First-principles data

formula & symmetry & system & functional & remark & formation enthalpy [eV] \\
\hline
Ag12Sn3Sb & Pmm2 & neutral vacant Sn site (site 1 of 3), 32-atom supercell, referenced to the pure elements & DFT-PBEsol & doubtful & 1.5 \\
SnPtS2Se2 & P3m1 & neutral Se-on-Pt antisite defect, 24-atom supercell, referenced to the pure elements & MACE-MPA-0 (machine-learned potential) & doubtful: it includes the strain energy of another functional's geometry & 2.2 \\